amorphous HfO2 surface with an OH density of 6.7 nm⁻², HfCl4 adsorbed on a full inhibitor layer of dichlorodimethylsilane (bound by SiMe2Cl2 + H* → SiC2H6Cl* + HCl; 3.3 per nm²), less one molecule per cell,, surface cell area 1.19 nm², p = 10 Pa
functional: transition-state theory on ωB97M-V//r²SCAN+rVV10
remark: not checked against measurements; one patch of a glass that a learned potential made; with estimated vibrations
log10 θ_mol,eq (fractional, non-reactive) at 250 °C: -0.6

bare TiN(100), MoCl5 adsorbed on a full inhibitor layer of iodoethane (bound by EtI → C2H5* + I*; 1.7 per nm²), less one molecule per cell,, 1.78 nm² cell
functional: transition-state theory on optB88-vdW//r²SCAN+rVV10
remark: not checked against measurements; its electronic state is in doubt; the inhibitors move aside, over an unknown barrier; with estimated vibrations
E_a(molecular desorption, 400 °C) in the Arrhenius rate law: 5.58 eV
lg(k_des/s⁻¹), molecular desorption, T = 250 °C: -34.5
lg(k_des/s⁻¹), molecular desorption, T = 400 °C: -22.5
lg(k_des/s⁻¹), molecular desorption, T = 550 °C: -14.9

amorphous SiO2 surface with an OH density of 4.1 nm⁻², tris(methylcyclopentadienyl)yttrium adsorbed on a full inhibitor layer of (dimethylamino)trimethylsilane (bound by SiMe3(NMe2) + H* → SiC3H9* + C2H7N; 2.8 per nm²), 1.45 nm² surface unit cell
functional: transition-state theory on rev-vdW-DF2//r²SCAN+rVV10
remark: not checked against measurements; one patch of a glass that a learned potential made; the slab has a lower form; with estimated vibrations
E_a(molecular desorption, 250 °C) in the Arrhenius rate law: 0.57 eV
lg(k_des/s⁻¹), molecular desorption, T = 150 °C: 11.4
lg(k_des/s⁻¹), molecular desorption, T = 250 °C: 12.7

bare W(110), tetrakis(dimethylamido)hafnium adsorbed on a full inhibitor layer of phenol (bound by phenol → C6H5O* + ½ H2; 2.7 per nm²), 1.48 nm² cell
functional: transition-state theory on rev-vdW-DF2//r²SCAN+rVV10
remark: not checked against measurements; with estimated vibrations
E_a(molecular desorption, 250 °C) in the Arrhenius rate law: 0.74 eV
lg(k_des/s⁻¹), molecular desorption, T = 150 °C: 10.3
lg(k_des/s⁻¹), molecular desorption, T = 250 °C: 12.0
lg(k_des/s⁻¹), molecular desorption, T = 350 °C: 13.1